Simulation summary

When gaseous V(NtBu)H3⁻ (doublet, anion of: (tert-butylimido)trihydridovanadium) is calculated with ωB97X-D3(BJ), the V-N distance is 1.648 Å, the shortest V-H distance (center to ligand) is 1.680 Å, the longest V-H distance (center to ligand) is 1.752 Å, the smallest H-V-H angle is 103 degrees, the largest H-V-H angle is 119 degrees and the smallest H-V-N angle is 97 degrees.